DFT results

Calculations on the (001) surface of ZrCoGe [P4/nmm] (6.4 Å film) with r2SCAN+SOC yield a DOS near E_F (about ±0.2 eV) of 0.318 states/eV per atom, a maximum local spin moment of 1.039 μB and a largest absolute orbital contribution to an atom's magnetic moment of 0.048 μB.
Calculations on Li substituting for In in Nb3In [Pm-3n] (1 in 8) with DFT-HSE06 yield a DOS near E_F (about ±0.4 eV) of 1.000 states/eV per atom.
With DFT-PBEsol, we obtain for an YRuSi(100) slab [P4/nmm, tetragonal] (14.6 Å thin film) a surface energy γ of 1.88 J/m^2.
Calculations on a Mg3ZnAl(100) slab [C2/m, monoclinic] (10.4 Å thin film) with rev-vdW-DF2 yield a DOS near E_F (about ±0.2 eV) of 0.338 states/eV per atom.
With DFT-r2SCAN, we obtain for a SrPdSi(001) slab [P2_13, cubic] (6.5 Å thin film) a DOS near E_F (about ±0.2 eV) of 0.469 states/eV per atom.
With GW (G0W0 from r2SCAN), we obtain for the (010) surface plane of distrontium silicate (Sr2SiO4) [Fddd, orthorhombic] (7.6 Å thin film) a theoretical lowest direct bandgap of 4.880 eV.
With DFT-PBEsol, we obtain for SrAu2ZnSn [I-4m2, tetragonal] a second-order elastic constant C33 of 101.1 GPa, a second-order elastic constant C44 of 24.54 GPa, a polycrystalline Poisson's ratio ν (Hill average) of 0.396, an isotropic aggregate V_P of 3.108 km s⁻¹, a S-wave velocity of the polycrystalline material of 1.288 km s⁻¹ and a Debye temperature derived from elastic moduli of 153.4 K.
With SevenNet-l3i5 (machine-learned potential), we obtain for AgCu6Ge [Amm2, orthorhombic] a V/N of 13.1 Å^3/atom.
Calculations on a NaCl-type gadolinium monobismuthide(001) slab (15.7 Å thin film) with DFT-PBEsol yield a work function Φ of 4.01 eV.
With DFT-r2SCAN, we obtain for neutral interstitial germanium (Ge(i)) in CaPdRuGe2 [I-4m2, tetragonal] (25-atom supercell) a DOS near E_F (about ±0.4 eV) of 0.432 states/eV per atom.
Calculations on WFe5Al4 [P4/mmm, tetragonal] with BEEF-vdW yield a theoretical E_g of 0.00 eV.
Calculations on Rb2Hg4ScAlTe8 [P222] with DFT-r2SCAN yield an E_form of -0.66 eV per atom.
Calculations on a Ni3Ge4(001) slab [C2/m, monoclinic] (9.3 Å thin film) with HISS yield a work function Φ of 4.56 eV.
Calculations on HfMn4As2 [P42/mnm] with PBEsol+DMFT yield a theoretical E_g of 0.00 eV.
Calculations on Be12Nb [I4/mmm, tetragonal] with DFT-PBEsol yield a DOS near E_F (about ±0.4 eV) of 0.199 states/eV per atom.
With DD-r2SCANH, we obtain for a substitutional sodium impurity at the potassium site (Na(K)) in Fr2KAlCl6 [Fm-3m, cubic] (1-in-4 replacement) a theoretical largest eigenvalue gap in the neighborhood of the Fermi level of 7.770 eV and a theoretical highest occupied to lowest unoccupied eigenvalue gap of 7.770 eV.